Computed values

When a Hf atom (in C8H19HfO3; bonded to 3 O, and to 2 O of the surface) of the adsorbed product of the step O-Hf(OtBu)3* + H2O → O-Hf(OH)(OtBu)2* + tBuOH (earlier: Hf(OtBu)4 binds at O-H and loses OtBu as tBuOH) on hydroxylated monoclinic HfO2(-111), with 2.3 terminal OH and 2.3 bridging OH per nm² (coverage 0.76 per nm²) is calculated with r²SCAN ΔSCF on r²SCAN+rVV10 geometries (remark: not checked against measurements; the product may have lower forms; less sure for a transition metal in a compound), the core-level Hf 4f7/2 binding-energy shift (relative to Hf bonded to 4 O in gaseous Hf(OtBu)4) is 0.29 eV, the initial-state part of the Hf 4f7/2 shift (relative to Hf bonded to 4 O in gaseous Hf(OtBu)4) is 1.23 eV and the final-state (screening) part of the Hf 4f7/2 shift (relative to Hf bonded to 4 O in gaseous Hf(OtBu)4) is -0.94 eV.